DFT results

Crystal	Space group	Case	Method	Remark	Highest phonon wavenumber at q = 0 (without LO–TO splitting) [cm⁻¹]
ZrRuNiGa	F-43m	-	MACE-MPA-0 (machine-learned potential)	without LO-TO splitting	197
SiSn	P63mc	-	LDA	without LO-TO splitting	360
AgAlSe<sub>2</sub> (silver aluminum diselenide)	No. 156	under uniaxial strain of +1.5% in the [1-100] direction	PBEsol	without LO-TO splitting	357
V3WSi2	Fmm2	-	HSE06	without LO-TO splitting	509
Rb2InH5	I4mm	-	PBEsol	without LO-TO splitting	1570
In<sub>3</sub>Ga<sub>3</sub>P<sub>4</sub>Sb<sub>2</sub>	No. 156	-	r2SCAN	without LO-TO splitting	361
Ti<sub>2</sub>AgAl<sub>3</sub>	No. 65	-	PBEsol	without LO-TO splitting	339
Hf<sub>2</sub>WAl<sub>3</sub>	No. 166	+3% [0001] uniaxial strain, lateral dimensions fixed	HSE06	without LO-TO splitting	481